Relaxed structures from a DFT study of Cu at the Σ11 (113)[1-10] symmetric tilt grain boundary in fcc Al

They can include metastable forms and reference structures, such as a clean host or a free molecule. Learned potentials proposed many of the starting structures, and made any amorphous part.

A bicrystal and its third vector (Al153Cu), relaxed in r2SCAN:
154
Lattice="9.8863 4.6841 0.0017 0 9.3683 0.0004 0.004 0.0011 26.8416" pbc="T T T"
Al 2.123 2.361 -0.002
Al 3.535 7.044 -0.001
Al 6.36 7.045 -0.001
Al 2.121 4.899 1.331
Al 4.947 4.899 1.331
Al 7.773 4.899 1.33
Al 0.711 9.583 1.334
Al 3.535 9.582 1.332
Al 6.357 9.583 1.333
Al 9.182 9.583 1.33
Al 0.71 2.76 2.466
Al 3.535 2.758 2.467
Al 2.121 7.444 2.465
Al 4.948 7.444 2.466
Al 7.772 7.446 2.466
Al 6.36 12.128 2.468
Al 9.184 12.13 2.466
Al 0.709 5.325 3.715
Al 3.534 5.325 3.717
Al 6.36 5.325 3.717
Al 9.184 5.325 3.718
Al 2.121 10.008 3.719
Al 4.948 10.008 3.719
Al 7.771 10.01 3.718
Al 2.123 3.189 4.895
Al 4.946 3.189 4.894
Al 0.708 7.876 4.894
Al 3.534 7.878 4.894
Al 6.361 7.876 4.896
Al 9.184 7.874 4.895
Al 7.771 12.559 4.895
Al 0.711 1.065 6.126
Al 2.119 5.749 6.12
Al 4.95 5.749 6.12
Al 7.773 5.749 6.124
Al 3.535 10.434 6.13
Al 6.358 10.433 6.126
Al 9.183 10.433 6.124
Al 0.711 3.619 7.31
Al 3.534 3.624 7.317
Al 6.358 3.619 7.311
Al 2.12 8.307 7.307
Al 4.948 8.307 7.308
Al 7.773 8.304 7.313
Al 9.182 12.988 7.313
Al 2.124 1.5 8.55
Al 0.717 6.173 8.541
Al 3.535 6.187 8.519
Al 6.352 6.173 8.543
Al 9.178 6.174 8.542
Al 4.945 10.868 8.55
Al 7.777 10.859 8.542
Al 2.14 4.049 9.735
Al 4.929 4.049 9.734
Al 7.756 4.039 9.728
Al 0.708 8.721 9.714
Al 3.534 8.723 9.716
Al 6.361 8.721 9.715
Al 9.199 8.723 9.728
Al 0.699 1.918 10.96
Al 3.536 1.961 10.981
Al 2.147 6.58 10.969
Al 4.924 6.58 10.968
Al 7.755 6.598 10.968
Al 6.372 11.286 10.96
Al 9.202 11.282 10.968
Cu 3.534 4.466 11.972
Al 0.795 4.469 12.108
Al 6.27 4.469 12.111
Al 9.161 4.466 12.093
Al 4.946 9.15 12.086
Al 7.792 9.15 12.094
Al 2.12 9.151 12.085
Al 2.14 2.336 13.398
Al 0.712 7.01 13.421
Al 3.541 6.978 13.382
Al 6.372 7.01 13.423
Al 9.2 7.011 13.418
Al 4.945 11.698 13.399
Al 7.77 11.694 13.418
Al 3.55 4.472 14.588
Al 4.958 9.149 14.744
Al 2.142 9.151 14.742
Al 0.709 4.464 14.756
Al 6.391 4.463 14.756
Al 9.204 4.467 14.751
Al 7.782 9.151 14.752
Al 0.724 1.916 15.875
Al 3.547 1.938 15.85
Al 2.143 6.593 15.856
Al 4.951 6.593 15.856
Al 7.784 6.607 15.881
Al 6.37 11.284 15.876
Al 9.196 11.291 15.882
Al 2.147 4.04 17.095
Al 4.949 4.04 17.094
Al 7.785 4.038 17.13
Al 0.728 8.719 17.125
Al 3.548 8.721 17.117
Al 6.368 8.719 17.127
Al 9.197 8.722 17.13
Al 2.138 1.49 18.293
Al 0.725 6.172 18.294
Al 3.547 6.172 18.288
Al 6.368 6.172 18.295
Al 9.199 6.172 18.3
Al 4.956 10.858 18.293
Al 7.781 10.856 18.3
Al 0.727 3.616 19.52
Al 3.546 3.617 19.52
Al 6.366 3.616 19.521
Al 2.135 8.299 19.524
Al 4.958 8.299 19.526
Al 7.783 8.299 19.53
Al 9.196 12.983 19.53
Al 0.723 1.062 20.714
Al 2.134 5.746 20.713
Al 4.957 5.746 20.713
Al 7.782 5.746 20.714
Al 3.546 10.428 20.713
Al 6.368 10.431 20.714
Al 9.195 10.43 20.714
Al 2.133 3.189 21.942
Al 4.957 3.189 21.942
Al 0.721 7.874 21.943
Al 3.545 7.874 21.944
Al 6.369 7.874 21.944
Al 9.196 7.873 21.944
Al 7.78 12.557 21.944
Al 0.719 5.326 23.118
Al 3.544 5.325 23.12
Al 6.369 5.326 23.119
Al 9.194 5.325 23.122
Al 2.132 10.008 23.122
Al 4.956 10.009 23.121
Al 7.781 10.009 23.122
Al 0.719 2.761 24.37
Al 3.544 2.76 24.372
Al 2.131 7.446 24.371
Al 4.957 7.445 24.372
Al 7.78 7.445 24.372
Al 6.369 12.129 24.372
Al 9.194 12.129 24.372
Al 2.131 4.9 25.506
Al 4.956 4.9 25.507
Al 7.781 4.9 25.506
Al 0.721 9.583 25.508
Al 3.544 9.583 25.508
Al 6.366 9.583 25.508
Al 9.193 9.584 25.506
Al 4.951 2.362 26.84
Al 0.714 7.046 26.839
Al 9.189 7.046 26.839
Al 7.775 11.73 26.839

A bicrystal and its third vector (Al65Cu), relaxed in r2SCAN:
66
Lattice="4.237 4.6841 0.0006 -4.237 4.6841 0.0007 -0.0004 0.0038 26.8531" pbc="T T T"
Al -0.705 2.356 0.002
Al 2.119 2.354 0.004
Al 0.709 7.038 0.004
Al -3.531 4.889 1.342
Al -0.707 4.887 1.34
Al 2.117 4.889 1.341
Al -2.117 2.753 2.479
Al 0.705 2.753 2.479
Al -0.706 7.436 2.479
Al -2.118 5.318 3.731
Al 0.704 5.318 3.73
Al 3.53 5.32 3.733
Al -0.707 3.19 4.913
Al 2.118 3.19 4.913
Al 0.705 7.874 4.913
Al 0.707 1.068 6.139
Al -0.707 5.754 6.149
Al 2.117 5.752 6.139
Al -2.119 3.629 7.336
Al 0.706 3.628 7.337
Al -0.707 8.307 7.344
Al -0.707 1.506 8.54
Al -2.123 6.183 8.58
Al 0.71 6.183 8.58
Al -3.547 4.05 9.76
Al -0.707 4.046 9.765
Al 2.133 4.049 9.76
Al 0.678 1.899 10.985
Al -0.706 6.638 11.005
Al 2.146 6.583 10.986
Cu 3.53 4.465 11.988
Al -2.18 4.486 12.112
Al 0.765 4.486 12.112
Al -0.705 2.333 13.39
Al 2.134 2.366 13.406
Al 0.693 7.048 13.406
Al 3.535 4.509 14.599
Al -2.103 4.489 14.758
Al 0.697 4.49 14.758
Al 0.707 1.931 15.855
Al -0.704 6.647 15.855
Al 2.123 6.615 15.855
Al -3.537 4.057 17.094
Al -0.703 4.053 17.119
Al 2.132 4.057 17.095
Al -0.703 1.5 18.284
Al -2.116 6.185 18.287
Al 0.71 6.185 18.287
Al -2.119 3.624 19.516
Al 0.713 3.624 19.516
Al -0.703 8.309 19.518
Al 0.708 1.068 20.712
Al -0.703 5.75 20.717
Al 2.122 5.752 20.712
Al -0.703 3.193 21.945
Al 2.121 3.193 21.946
Al 0.71 7.877 21.946
Al -2.115 5.323 23.127
Al 0.709 5.323 23.127
Al 3.534 5.324 23.126
Al -2.116 2.758 24.378
Al 0.708 2.758 24.378
Al -0.704 7.44 24.382
Al -3.528 4.894 25.517
Al -0.703 4.892 25.518
Al 2.122 4.894 25.517
